formula, space group, system, measured, theory, electron affinity [eV]
Ti₂N₂O, "Cmc2₁, No. 36", "(0 1 0) surface plane, 6.0 Å thick", -, LDA, 2.89
HgZnSe₂, "R3m, No. 160", "(11-20) surface plane, 6.2 Å thick", -, HSE, 4.05
Ga₂Al₃P₂As₃, "Imm2, No. 44", "(1 0 0) surface plane, 8.0 Å thick", -, GGA-PBE, 4.12
Si₃Ge₂Sn, "P3m1, No. 156", "(11-20) surface plane, 8.1 Å thick hydrogen-passivated film", -, GGA-PBE, 3.37
GaTaC₂, "R3m, No. 160", "(11-20) surface plane, 8.6 Å thick", -, GGA-PBEsol, 3.74
calcium dicarbide-II, "C2/c, No. 15", "(0 1 0) surface plane, 8.2 Å thick", -, GGA-PBEsol, 3.39
Sc₂InN₃, "P-3m1, No. 164", "(10-10) surface plane, 8.4 Å thick", -, HSE, 3.22
indium monoantimonide-I, -, "(1 1 0) surface plane, 7.0 Å thick", "electron affinity = 4.59 eV (single crystal, (110) face, photoelectric threshold minus gap)", PBE+D3, 4.08